Simulation summary

RPBE gives interstitial Ti in NiSi2 in Fm-3m (remark: not checked against measurements; the real crystal may never be dilute in its defects) a formation energy relative to the most stable Ti site in the extreme Si-rich limit, where a native defect has zero formation energy of 0.12 eV.